First-principles data

Crystal & Symmetry & System & Method & Remark & Equilibrium activation energy Q for diffusion via Ir vacancies in the Ir-rich limit, measured from its lowest-energy site [eV] & Equilibrium activation energy for diffusion by the Ir vacancy mechanism, relative to its most stable site (O-rich limit) [eV] \\
\hline
IrO2 & P4_2/mnm & Sn in solid solution, chemical potentials bounded by the elemental phases or spontaneous vacancy formation, competing compounds not considered & RPBE on r²SCAN geometries & the same calculation in r2SCAN missed its lab check; this route is in doubt & 6.28 & 4.46 \\